Simulation summary

r²SCAN+rVV10 run on ordered Ga0.5Al0.5Bi in R3m, #160 finished: square root of the c-axis mean-square displacement (MSD) of Ga at 298 K = 0.130 Å, Ga RMS displacement ⊥ c at 298 K = 0.129 Å, square root of the c-axis mean-square displacement (MSD) of Al at 298 K = 0.123 Å, Al RMS displacement ⊥ c at 298 K = 0.124 Å, square root of the c-axis mean-square displacement (MSD) of Bi at 298 K = 0.117 Å, Bi RMS displacement ⊥ c at 298 K = 0.117 Å
r2SCAN run on Ca4 O6 Ru1 in R-3c, #167 finished: square root of the c-axis mean-square displacement (MSD) of Ca at 298 K = 0.074 Å, Ca RMS displacement ⊥ c at 298 K = 0.081 Å, square root of the c-axis mean-square displacement (MSD) of Ru at 298 K = 0.053 Å, Ru RMS displacement ⊥ c at 298 K = 0.059 Å, square root of the c-axis mean-square displacement (MSD) of O at 298 K = 0.076 Å, O RMS displacement ⊥ c at 298 K = 0.089 Å
r²SCAN+U run on Fe1 O7 P2 in P21/m, #11 finished: root mean square displacement (RMSD) of O along the crystallographic a axis at 298 K = 0.126 Å, r.m.s. amplitude of vibration of oxygen parallel to the b axis at 298 K = 0.139 Å, square root of the c-axis mean-square displacement (MSD) of O at 298 K = 0.121 Å
r2SCAN run on Ho1 Pd1 Zn1 in P-62m, #189 finished: square root of the c-axis mean-square displacement (MSD) of Ho at 298 K = 0.096 Å, Ho RMS displacement ⊥ c at 298 K = 0.094 Å, square root of the c-axis mean-square displacement (MSD) of Pd at 298 K = 0.113 Å, Pd RMS displacement ⊥ c at 298 K = 0.099 Å, square root of the c-axis mean-square displacement (MSD) of Zn at 298 K = 0.110 Å, Zn RMS displacement ⊥ c at 298 K = 0.111 Å
r²SCAN+rVV10 run on RbSmSe2 in R-3m finished: square root of the c-axis mean-square displacement (MSD) of Rb at 298 K = 0.115 Å, Rb RMS displacement ⊥ c at 298 K = 0.135 Å, square root of the c-axis mean-square displacement (MSD) of Sm at 298 K = 0.103 Å, Sm RMS displacement ⊥ c at 298 K = 0.090 Å, square root of the c-axis mean-square displacement (MSD) of Se at 298 K = 0.099 Å, Se RMS displacement ⊥ c at 298 K = 0.098 Å
r²SCAN+U run on Ca3MgMnO6 in R-3c finished: square root of the c-axis mean-square displacement (MSD) of Ca at 298 K = 0.072 Å, Ca RMS displacement ⊥ c at 298 K = 0.073 Å, square root of the c-axis mean-square displacement (MSD) of Mg at 298 K = 0.061 Å, Mg RMS displacement ⊥ c at 298 K = 0.077 Å, square root of the c-axis mean-square displacement (MSD) of Mn at 298 K = 0.052 Å, Mn RMS displacement ⊥ c at 298 K = 0.056 Å
r²SCAN+rVV10 run on Cl4 Sr1 Zn1 in I41/a, #88 finished: square root of the c-axis mean-square displacement (MSD) of Sr at 298 K = 0.115 Å, Sr RMS displacement ⊥ c at 298 K = 0.121 Å, square root of the c-axis mean-square displacement (MSD) of Zn at 298 K = 0.132 Å, Zn RMS displacement ⊥ c at 298 K = 0.113 Å, square root of the c-axis mean-square displacement (MSD) of Cl at 298 K = 0.137 Å, Cl RMS displacement ⊥ c at 298 K = 0.139 Å
r²SCAN+U run on Ca2 Mo1 O4 in Pbca, #61 finished: root mean square displacement (RMSD) of O along the crystallographic a axis at 298 K = 0.087 Å, r.m.s. amplitude of vibration of oxygen parallel to the b axis at 298 K = 0.087 Å, square root of the c-axis mean-square displacement (MSD) of O at 298 K = 0.082 Å